Computed values

When a substrate-free film of 6 cation layers cut parallel to (0001) from a wurtzite-type AlN crystal (P63mc) (OH⁻/H⁺ adsorbed on the positive/negative polar surface, 1 of each per 2×2 supercell of area 33 Å²) is calculated with r2SCAN+rVV10 (remark: not checked against measurements; unsure, as the film's gap is nearly or fully closed in r2SCAN+rVV10; only metastable; rough), the triplet–singlet energy difference (positive when the singlet is lower) is 2.7 eV.